Calculated properties

compound & space group & experiment & functional & result \\
\hline
CrMnTl2S4 & Fddd, No. 70 & - & r2SCAN+rVV10 shifted to the HSE06 gap & refractive index along the a axis at 589 nm 4.06; n (E ∥ b, λ = 589 nm) 2.61; c-axis refractive index at 589 nm 3.38 \\
PdGaF6 & P-1 & - & r2SCAN shifted to the HSE06 gap & n (λ = 589 nm, E at 57° to b) 1.71; n (λ = 589 nm, E at 34° to b) 1.80; RI at 589 nm (36° from the c axis) 1.83 \\
WCa2Na3O6 & C2/m, No. 12 & - & r2SCAN+U shifted to the HSE06 gap & n (E ∥ b, λ = 589 nm) 1.89; refractive index n for 589 nm light polarised almost normal to the a–b plane 1.94; refractive index at 589 nm in a direction 9° from the a axis 2.05 \\
UAgLiCl6 & P-31c, No. 163 & - & r2SCAN+U shifted to the HSE06 gap & ordinary-ray index of refraction at a wavelength of 589 nm 1.89; c-axis refractive index at 589 nm 1.87 \\
NpLiKCl6 & P-31c, No. 163 & - & r2SCAN+rVV10 shifted to the HSE06 gap & ordinary-ray index of refraction at a wavelength of 589 nm 1.72; c-axis refractive index at 589 nm 1.69 \\
Sb2O5 & Pbam, No. 55 & Sb2O5 (C2/c): refractive index = 2 (at 589 nm); Sb2O5 (phase not stated): refractive index = 2 (mean index) & r2SCAN shifted to the HSE06 gap & refractive index along the a axis at 589 nm 2.22; n (E ∥ b, λ = 589 nm) 2.26; c-axis refractive index at 589 nm 2.09 \\
CrCuNa2F7 & Pnma, No. 62 & - & r2SCAN+U shifted to the HSE06 gap & refractive index along the a axis at 589 nm 1.46; n (E ∥ b, λ = 589 nm) 1.49; c-axis refractive index at 589 nm 1.44 \\
TaLi2NaSe4 & P-42m, No. 111 & - & r2SCAN+rVV10 shifted to the HSE06 gap & ordinary-ray index of refraction at a wavelength of 589 nm 2.06; c-axis refractive index at 589 nm 2.02 \\
Ba2O5S & C2/m, No. 12 & - & r2SCAN shifted to the HSE06 gap & principal refractive index at 589 nm (axis close to the bc-plane normal) 1.71; n (E ∥ b, λ = 589 nm) 1.73; RI at 589 nm (5° from the c axis) 1.75 \\
ThCe2Sr3N6 & C2/m, No. 12 & - & r2SCAN shifted to the HSE06 gap & index of refraction at 589 nm for light polarized perpendicular to the ab-plane 2.90; refractive index along the a axis at 589 nm 3.51; n (E ∥ b, λ = 589 nm) 3.52 \\
BeCdSe2 & I-42d, No. 122 & - & r2SCAN shifted to the HSE06 gap & ordinary-ray index of refraction at a wavelength of 589 nm 2.63; c-axis refractive index at 589 nm 2.53 \\
Ta2ZnBa3O9 & P-3m1, No. 164 & - & r2SCAN shifted to the HSE06 gap & ordinary-ray index of refraction at a wavelength of 589 nm 2.11; c-axis refractive index at 589 nm 2.10 \\
YPTe & Pnma & - & r2SCAN shifted to the HSE06 gap & refractive index along the a axis at 589 nm 3.77; n (E ∥ b, λ = 589 nm) 3.85; c-axis refractive index at 589 nm 3.54 \\
Cu2K3O4 & Cmcm, No. 63 & - & r2SCAN shifted to the HSE06 gap & refractive index along the a axis at 589 nm 1.99; n (E ∥ b, λ = 589 nm) 1.73; c-axis refractive index at 589 nm 2.49 \\
RbIBr & I4/mmm, No. 139 & - & r2SCAN+rVV10 shifted to the HSE06 gap & ordinary-ray index of refraction at a wavelength of 589 nm 1.68; c-axis refractive index at 589 nm 3.20 \\
SnCaGeO5 & C2/c, No. 15 & - & r2SCAN shifted to the HSE06 gap & refractive index at 589 nm in a direction 13° from the a axis 1.81; RI at 589 nm (10° from the c axis) 1.83; n (E ∥ b, λ = 589 nm) 1.85 \\
RbPb2LaCl8 & Pmmm & - & r2SCAN shifted to the HSE06 gap+SOC & refractive index along the a axis at 589 nm 2.01; n (E ∥ b, λ = 589 nm) 2.02; c-axis refractive index at 589 nm 2.02 \\
C8H20Cl4CuN2O4 & P21/c, No. 14 & - & r2SCAN+rVV10 shifted to the HSE06 gap & refractive index at 589 nm in a direction 13° from the a axis 1.67; n (E ∥ b, λ = 589 nm) 1.69; RI at 589 nm (13° from the c axis) 1.73 \\
MnSbO4 & Pnc2, No. 30 & - & r2SCAN+U shifted to the HSE06 gap & refractive index along the a axis at 589 nm 2.17; n (E ∥ b, λ = 589 nm) 2.68; c-axis refractive index at 589 nm 2.53 \\
AlSiTe & R-3m, No. 166 & - & r2SCAN+rVV10 shifted to the HSE06 gap & ordinary-ray index of refraction at a wavelength of 589 nm 3.28; c-axis refractive index at 589 nm 3.09 \\
KC3O4N3 & C2/m, No. 12 & - & r2SCAN shifted to the HSE06 gap & RI at 589 nm (45° from the c axis) 1.57; refractive index at 589 nm in a direction 23° from the a axis 2.49; n (E ∥ b, λ = 589 nm) 3.78 \\
Na2YWO8P & Ibca, No. 73 & - & r2SCAN shifted to the HSE06 gap & refractive index along the a axis at 589 nm 1.71; n (E ∥ b, λ = 589 nm) 1.75; c-axis refractive index at 589 nm 1.71 \\
C20H18Cr & P21/c, No. 14 & - & r2SCAN+rVV10 shifted to the HSE06 gap & RI at 589 nm (36° from the c axis) 1.82; n (E ∥ b, λ = 589 nm) 1.86; refractive index at 589 nm in a direction 45° from the a axis 2.29 \\
CuSnB2O6 & P-1, No. 2 & - & r2SCAN shifted to the HSE06 gap & RI at 589 nm (49° from the c axis) 1.74; RI at 589 nm (43° from the c axis) 1.82; refractive index at 589 nm in a direction 22° from the a axis 1.89 \\